Simulation summary

HfO2(-111) (monoclinic, hydroxylated, 2.3 terminal OH nm⁻² + 2.3 bridging OH nm⁻²), surface Hf atom (bonded to 5 O; 1.6 Å below the adsorbate-free surface's top heavy atom) beside the adsorbed product of the step O-H* + (O)2Hf(NEtMe)2* → (O)3Hf(NEtMe)* + HNEtMe (earlier: Hf(NEtMe)4 binds at O-H and loses NEtMe as HNEtMe, then the grafted group loses NEtMe as HNEtMe to another O-H), surface coverage 0.76 nm⁻² / PBEsol ΔSCF on r2SCAN+rVV10 geometries (remark: its lab check passed, but had no case like this; its calibration, in a metal, may not carry over; the product may have lower forms; less sure for a transition metal in a compound) / Hf 4f7/2 BE (vs. E_vac of the adsorbate-free surface, one-point calibration to experiment) 21.00 eV
amorphous SiO2 with 4.1 OH per nm², Hf atom (bonded to 4 Br, and to 2 O of the surface) of intact adsorbed HfBr4, coverage 0.69 per nm² / r2SCAN ΔSCF on r2SCAN+rVV10 geometries (remark: its lab check passed, but had no case like this; one small patch, and a learned potential made the glass; the surface is metastable, as it has a lower form; its calibration, in a metal, may not carry over; less sure for a transition metal in a compound) / Hf 4f7/2 BE (vs. E_vac of the adsorbate-free surface, one-point calibration to experiment) 22.90 eV